DFT results

Sr3Cd2SnGe (C2/c) by PET-OMat-S (machine-learned potential) => bulk modulus 30 GPa
PF4 (P1) by rev-vdW-DF2 (remark: doubtful) => hole mass (harmonic mean over directions) 6.506 m_e